Calculated properties

## Cd4Se3S (Amm2)
WC results
remark: doubtful: it includes the strain energy of another functional's geometry
E_mix (ref. CdS and CdSe, both P42/mnm): 4.322 meV per atom